First-principles data

compound; space group; theory; formation energy [eV atom⁻¹]
Zr3In2Ga; P4/mmm, tetragonal; GGA-PBEsol; -0.46
MgZnC2N4; R-3m; PET-OMat-S (machine-learned potential); -0.40
ordered PbSe0.5Te0.5; P3m1, trigonal; GGA-PBEsol; -0.29
Zr2Au4Zn3; C2/m; HSE; -0.40